[r²SCAN+rVV10] amorphous InGaZnO4 with 6.9 OH per nm², etch step HF(g) → F (on 1 Ga) + H (on 1 O) (HF splitting its H-F bond, starting over Ga and O), 1.16 nm² cell (remark: not checked against measurements; one patch of a glass that a learned potential made; other bonds change too; the surface is metastable, as it has a lower form): energy of the lowest-lying product found for the same dissociation relative to the separated reactants (connectivity may differ from that written) = -1.67 eV
[ωB97M-V/C-PCM//B3LYP-D4] the aqueous oxidation of the Ge-Si bond of GeH2(SiH3)-SiH3 (a cluster model of SiGe) by H2O2 with H3O⁺, 3 further explicit waters, etchant at 1 mol/L, its parts already together, one-step oxidation (remark: this method missed its lab check; the change with temperature is unreliable; probably too high, as this functional overestimates saddles with a long O-O bond; ωB97M-V's barriers for Ge and SiGe are far above those from measured etch rates): log10 k (Eyring, per bond, k in s⁻¹, 80 °C, 1 M preassociated etchant) = -9.0
[r²SCAN+rVV10] a 3-atom Ru cluster on bare GaN(10-10), lowest form found, unreacted with the surface (remark: this method missed its lab check; the flat form isn't level): energy per atom to break the cluster up completely into isolated adatoms on the surface = 1.16 eV, E_detach (one atom to an isolated adatom) = 1.30 eV, formation energy per atom relative to the bulk metal = 2.52 eV, average binding energy per atom of the supported cluster, free-atom reference (positive = bound) = 4.15 eV
[r²SCAN+rVV10] Si0.5Ge0.5(100)-(2×1) precovered with 1 ML H (one per dimer atom), after adsorptive uptake of 13.1 O/nm², removal of one surface atom as GeH(g), 1.23 nm² surface cell (remark: not checked against measurements; a rebuilt layer, which a real surface needn't reach; an upper bound; one random arrangement of the alloy): minimum removal energy over the sites sampled, any ligands coming from the surface = 3.50 eV
[DFT-LDA] polar orthorhombic (Pca21) ZrO2 with Ca on 3.12% of the cation sites and compensating vacancies on 1.56% of the O sites, (111) film at -3% biaxial strain, one quasi-random Zr31CaO63 cell, lowest unconstrained path found for polarization reversal in 32 formula units (remark: not checked against measurements; the path passes a structure below both polar states): barrier height for polarization switching = 19.5 meV per formula unit
[optB88-vdW//rev-vdW-DF2] elementary step cyclo[C(CH3)CH2CH2CH2CH]* → cyclo[C(CH3)CH2CH2CHCH]* + H* on the Ir(111) surface (remark: not checked against measurements): reaction energy for separately adsorbed reactants and products = -0.24 eV
[r²SCAN] monoclinic ZrO2 in P21/c, vacancy of O, on the O site with 4 Zr neighbours at a mean 2.21 Å, net spin 1 μB at charge +1 and 0 μB at charge 0, in a metastable form at charge +1 (remark: this method missed its lab check): charge-state transition level (+/0) referenced to the VBM = 2.93 eV, donor ionization energy (+/0) = 1.22 eV
[HISS] hafnium zirconium oxide (HfZrO4) in Pc, substitutional manganese on the hafnium site, total magnetization (μB): 4 for q = -1, 5 for q = -2 (remark: such values missed their lab check): PL band width W(0 K) for electron capture by the -1 state = 0.68 eV
[rev-vdW-DF2//r²SCAN+rVV10] TiN(111) + 1 ML O (next-layer N sites) + 1/3 ML H (on O), reaction O-H* + Hf(NMe2)4 → O-Hf(NMe2)3* + HNMe2 (with further changes of bonds; Hf(NMe2)4 = tetrakis(dimethylamido)hafnium), 0.93 nm² supercell (remark: not checked against measurements; other bonds change too): reaction energy including product desorption, relative to the separated reactants = -2.91 eV
[r²SCAN on r²SCAN+rVV10 geometries] α-cristobalite SiO2(101) with 4.9 single silanols per nm², surface O atom (bonded to Si, and to Hf of the adsorbate; 0.3 Å below the adsorbate-free surface's top heavy atom) beside the adsorbed product of the step O-Hf(NEtMe)3* + N2H4 → O-Hf(NEtMe)2(NHNH2)* + HNEtMe (earlier: Hf(NEtMe)4 binds at O-H and loses NEtMe as HNEtMe), coverage 0.61 per nm² (remark: the product may have lower forms): ground-state partial charge on O from Bader analysis = -1.48 e, Bader charge of O with the core hole (hole charge included) = -0.84 e
[r²SCAN+rVV10//rev-vdW-DF2] atomic H adsorbed on Ru(0001) precovered with 1.3 dmpd per nm², 1.59 nm² cell, dmpd: 2,4-dimethylpentadienyl (remark: the same calculation in rev-vdW-DF2 missed its lab check on clean surfaces): formation energy relative to H2(g) = -0.67 eV
[r²SCAN+rVV10] tetragonal (P42/nmc) HfO2:Gd with Gd at a cation-site fraction of 6.25% and compensating V_O at an O-site fraction of 1.56%, film constrained in plane to the (111) net of the polar phase, biaxially strained by 0%, own lowest-energy orientation, alloy modeled by one Hf30Gd2O63 SQS (remark: the tetragonal cell is distorted, and is tetragonal only on average): theoretical density = 10.369 g/cc, effective polar phonon wavenumber = 231 1/cm
[ωB97M-V//ωB97X-D3(BJ)] PF2 + Br channel of gas-phase PF2Br dissociation (remark: not checked against measurements): bond cleavage energy at 0 K = 2.95 eV
[r²SCAN] Ti at the Cu/TaN coincidence phase boundary, (111) plane of Cu against the N-terminated (0001) plane of WC-type TaN, solute on the most compressed Cu site, one per 0.66 nm², 4:3 cell match, 30° rotation, TaN strain -0.6% and -0.6% (remark: not checked against measurements; an idealized interface, with no sites tried inside the TaN; the two sides sheared, so it depends on the coverage): segregation energy ΔE_seg from a bulk Cu substitutional site (negative if bound) = -0.46 eV
[r²SCAN+rVV10] OH-terminated amorphous Al2O3 (7.2 OH nm⁻²), reaction [C2F3O2]* + MoO2Cl2 → Cl* + [C2F3O2]MoO2Cl* at a full inhibitor layer of CF3COOH (bound by CF3COOH + OH* → C2O2F3* + H2O; 3.6 per nm²), 1.11 nm² supercell (remark: not checked against measurements; one patch of a glass that a learned potential made; the slab has a lower form): TS energy relative to separated reactants = 0.67 eV, activation barrier relative to the adsorbed state = 1.46 eV
[ωB97M-V//ωB97X-D3(BJ)] electron-impact dissociative attachment of MnH2 gas forming MnH and H⁻ (remark: not checked against measurements; a ground state's spin is unsure): 0 K thermochemical threshold energy = 2.31 eV